{"compound": "4H-SiC", "space_group": "P63mc", "system": "interstitial P, 4H polytype, charge +3, no free-carrier scattering, 1e20 defects/cm³, averaged over directions", "method": "r2SCAN + T-matrix and Boltzmann transport", "remark": "this method missed its lab check on dopants that give free carriers; the defect's scattering is probably a little low", "κL (300 K, massless defect, IFC perturbation only) [W m⁻¹ K⁻¹]": 281}
{"compound": "zinc-blende InP", "space_group": "F-43m", "system": "Si on P's site, charge -1, no free-carrier scattering, 1e20 defects/cm³", "method": "r2SCAN + T-matrix and Boltzmann transport", "remark": "this method missed its lab check on dopants that give free carriers; the change in the bonds probably reaches beyond the atoms calculated", "lattice thermal conductivity at 300 K with defect scattering from the mass difference only [W m⁻¹ K⁻¹]": 64.1}